Calculated properties

We ran r2SCAN+rVV10 on rescaled r2SCAN geometries on H trapped at a vacancy of Ni in NiAl (Pm-3m) (remark: not checked against measurements) and found that its base-10 logarithm of the number of vacancies per host atom needed to bind half of the hydrogen atoms at 100 °C is -5.8, its base-10 logarithm of the number of vacancies per host atom needed to bind half of the hydrogen atoms at 400 °C is -3.4 and its base-10 logarithm of the number of vacancies per host atom needed to bind half of the hydrogen atoms at 800 °C is -2.4.
When hydrogen trapped by the carbon vacancy in tungsten hemicarbide (W2C) (P-31m) (lowest in energy of the symmetry-distinct C sites) is calculated with r2SCAN meta-GGA (remark: not checked against measurements), the base-10 logarithm of the number of vacancies per host atom needed to bind half of the hydrogen atoms at 100 °C is -6.8, the base-10 logarithm of the number of vacancies per host atom needed to bind half of the hydrogen atoms at 400 °C is -3.8 and the base-10 logarithm of the number of vacancies per host atom needed to bind half of the hydrogen atoms at 800 °C is -2.3.